Within r2SCAN with HSE06 band edges, Cr on Er's site in ErBi2O4Cl [P4/mmm] (remark: 4f levels left out) is found to have a (3+/2+) charge transition level above the VBM of 0.23 eV, a (3+/2+) charge transition level below the CBM of 2.22 eV, a (2+/+) charge transition level above the VBM of 0.95 eV, a (2+/+) charge transition level below the CBM of 1.50 eV, a (+/0) charge transition level above the VBM of 1.15 eV and a (+/0) charge transition level below the CBM of 1.30 eV. the trigonal La5O15Ti4 (10-10) surface [P-3c1] (a half layer of O termination above La2TiO2) was studied in r2SCAN, where its isotropic surface stress f (tensile positive) equals 0.0 N/m.